Simulation summary

| Formula | System | Functional | Remark | O 1s XPS binding energy shift (initial-state approximation) referenced to the mean of all O sites in the defect-free film [eV] | O 1s binding energy shift in the initial-state approximation, relative to the same atom without the defect [eV] |
|---|---|---|---|---|---|
| a-InGaZnO₄ obtained at a quenching rate of 270 K ps⁻¹ | O atom (bonded to 1 Ga and 2 Zn; 3.65 Å from the defect) at interstitial H (charge +1; as a hydroxyl; nearest metals Zn at 2.3 Å, In at 2.5 Å, Zn at 2.8 Å, In at 2.9 Å and Zn at 3.1 Å) | r2SCAN meta-GGA | not checked against measurements; a learned potential made the glass; without the cell's charged background, about 0.2 eV higher per unit of positive charge; with the core hole its sign may differ | -0.09 | 0.01 |